DFT results

transition-state theory on rev-vdW-DF2//r²SCAN+rVV10 gives the reaction C4H11O3Si* → C4H9* + H2O3Si* at a full inhibitor layer of butyltrihydroxysilane (bound by Si(nBu)(OH)3 → SiC4H11O3* + ½ H2; 5.4 per nm²) on bare Cu(111) (1.48 nm² cell) (remark: r2SCAN+rVV10 missed its lab check on layers' densities and losses; the reference surface relaxed to a lower form; with estimated vibrations) a Arrhenius activation energy of the forward reaction (250 °C) of 2.86 eV, a log10 of the rate constant of the forward reaction in s⁻¹ (250 °C) of -13.9 and a log10 of the forward rate per site in s⁻¹, ignoring the reverse reaction (250 °C) of -13.9.
optB88-vdW//r²SCAN+rVV10 gives the reaction AlCl3 → AlCl2* + Cl* at a full inhibitor layer of butanethiol (bound by BuSH → C4H9S* + ½ H2; 6.1 per nm²), less one molecule per cell, on bare W(110) (1.48 nm² cell) (remark: not checked against measurements; the inhibitors move aside, over an unknown barrier; the reference layer relaxed to a lower form) a reaction energy (from the separated reactants to the adsorbed products) of -1.47 eV.
r²SCAN+rVV10 gives the reaction [C7H7N]H* + Hf(NMe2)4 → [C7H7N]Hf(NMe2)3* + HNMe2 (Hf(NMe2)4 = tetrakis(dimethylamido)hafnium) at a full inhibitor layer of p-toluidine (bound by toluidine + OH* → C7H8N* + H2O; 4.2 per nm²), less one molecule per cell, on non-crystalline HfO₂ with 6.7 surface OH groups per square nanometer (1.19 nm² cell) (remark: not checked against measurements; an unconfirmed saddle; one patch of a glass that a learned potential made; other bonds change too) a transition-state energy (relative to the separated reactants) of 1.10 eV and an activation barrier (from the adsorbed state) of 2.05 eV.
transition-state theory on HSE06-D3(BJ)//r²SCAN+rVV10 gives the reaction O-H* + Ru(tmm)(CO)3 → O-Ru(CO)3(tmm·H)* (Ru(tmm)(CO)3 = tricarbonyl(trimethylenemethane)ruthenium) at a full inhibitor layer of (dimethylamino)trimethylsilane (bound by SiMe3(NMe2) → SiC3H9* + C2H6N*; 0.7 per nm²) on dried amorphous SiO2, with strained, exposed Si and 1.4 free OH per nm² (1.45 nm² cell, gas at 10 Pa) (remark: not checked against measurements; one patch of a glass that a learned potential made; the product can fall back, so it assumes a further step that takes 1 s; the slab has a lower form; with estimated vibrations) a log10 of the net rate per site in s⁻¹, ignoring competing reactions (150 °C) of -7.1, a log10 of the net rate per site in s⁻¹, ignoring competing reactions (250 °C) of -7.7 and a log10 of the net rate per site in s⁻¹, ignoring competing reactions (350 °C) of -8.6.
transition-state theory on rev-vdW-DF2//r²SCAN+rVV10 predicts that the reaction Hf(NMe2)4 → Hf(NMe2)3* + NMe2* (Hf(NMe2)4 = tetrakis(dimethylamido)hafnium) at a full inhibitor layer of p-toluidine (bound by toluidine → C7H8N* + ½ H2; 1.9 per nm²) on bare Ru(0001) (1.57 nm² cell, gas at 10 Pa) (remark: not checked against measurements; from a constrained structure, not a true saddle; the inhibitors move aside, over an unknown barrier; with estimated vibrations) has a log10 of the rate constant of the reaction from the adsorbed state in s⁻¹ (250 °C) of -8.4.
transition-state theory on rev-vdW-DF2//r²SCAN+rVV10 predicts that the reaction Ru(EtCp)(NC4H4) → Ru(EtCp)* + NC4H4* (Ru(EtCp)(NC4H4) = (ethylcyclopentadienyl)(pyrrolyl)ruthenium) at a full inhibitor layer of butanethiol (bound by BuSH → C4H9S* + ½ H2; 5.6 per nm²), less one molecule per cell, on pristine (100) surface of TiN (1.78 nm² cell, gas at 10 Pa) (remark: not checked against measurements; from a constrained structure, not a true saddle; the final products' energy is unknown; the reference layer relaxed to a lower form; with estimated vibrations) has a log10 of the net rate per site in s⁻¹, ignoring competing reactions (150 °C) of -51.5, a log10 of the net rate per site in s⁻¹, ignoring competing reactions (250 °C) of -41.9 and a log10 of the net rate per site in s⁻¹, ignoring competing reactions (350 °C) of -35.4.
transition-state theory on rev-vdW-DF2//r²SCAN+rVV10 gives the reaction O-H* + Hf(MeCp)2Me(OMe) → O-Hf(MeCp)2(OMe)* + CH4 (Hf(MeCp)2Me(OMe) = methoxo(methyl)bis(methylcyclopentadienyl)hafnium) on Si(100)-(2×1), with one OH and one H on each dimer, and every OH on the same side of the row (1.18 nm² cell, gas at 10 Pa) (remark: this method missed its lab check on sticking probabilities; with estimated vibrations) a log10 of the rate constant of the reaction from the adsorbed state in s⁻¹ (250 °C) of 5.1.
transition-state theory on optB88-vdW//r²SCAN+rVV10 predicts that the reaction [C4H9S]* + MoCl5 → Cl* + [C4H9S]MoCl4 at a full inhibitor layer of butanethiol (bound by BuSH + OH* → C4H9S* + H2O; 3.8 per nm²), less one molecule per cell, on model ruthenium native oxide, disordered RuO₂ on Ru(0001), OH density 3.8 per nm² (1.57 nm² cell, gas at 10 Pa) (remark: not checked against measurements; from a constrained structure, not a true saddle; its electronic state is in doubt; one patch of a glass that a learned potential made; the adsorbed precursor is ionized, so this holds only at about one per cell; the reference layer relaxed to a lower form; with estimated vibrations) has a log10 of the net rate per site in s⁻¹, ignoring competing reactions (250 °C) of 1.4, a log10 of the net rate per site in s⁻¹, ignoring competing reactions (400 °C) of 2.4 and a log10 of the net rate per site in s⁻¹, ignoring competing reactions (550 °C) of 2.9.